Calculated properties

CCSD(T)//PBE0-D3(BJ) gives the gas-phase reaction Cu(mmp) → Cu + mmp (mmp: 1-methoxy-2-methyl-2-propoxo) (remark: not checked against measurements; the program warned about an electronic state) a bond dissociation enthalpy (BDE) at 298 K of 309.7 kJ mol⁻¹.
CCSD(T)//PBE0-D3(BJ) predicts that the gas-phase reaction BMe2(O2CH) → BMe2 + O2CH (remark: not checked against measurements; a large T1 diagnostic; the program warned about an electronic state) has a bond dissociation enthalpy (BDE) at 298 K of 560.9 kJ mol⁻¹.
CCSD(T)//PBE0-D3(BJ) predicts that the gas-phase reaction Cu(triaz) → Cu + triaz (triaz: 1,3-diisopropyltriazenido) (remark: not checked against measurements; the program warned about an electronic state) has a bond dissociation enthalpy (BDE) at 298 K of 288.6 kJ mol⁻¹.